At the HISS level, a Si dangling bond (backed by two Si and one Ge, a centre of the Pb family) near the interface of SiO2 on fully strained Si0.75Ge0.25(001) (a∥ = a_Si) (0.9 Å into the Si0.75Ge0.25 from interface 1, total charge 0, reaction: Si-H + HF → Si-F + H2) (remark: one path at one site in one model; not checked against measurements) shows a relative energy of the initial configuration (zero: neutral passivated defect alone + gaseous HF) of -0.20 eV, an energy of the activated complex (ref. charge-neutral passivated site alone and free HF) of 1.55 eV and a reaction energy from isolated reactants to isolated products of -0.81 eV.
According to HSE06, a near-interface Si dangling bond with three Si back-bonds at Al2O3/Si(001) (0.9 Å into the Si from interface 1, the upper (001) face of Si against Al2O3, total charge 0, reaction: Si-H + HF → Si-F + H2) (remark: one path at one site in one model; the bonds that change differ from those named; not checked against measurements) has a relative energy of the initial configuration (zero: neutral passivated defect alone + gaseous HF) of -0.12 eV, an energy of the activated complex (ref. charge-neutral passivated site alone and free HF) of 1.75 eV, a ΔE of the final state (reference: passivated site alone at q = 0 and free HF) of -0.11 eV and a reaction energy from isolated reactants to isolated products of -0.68 eV.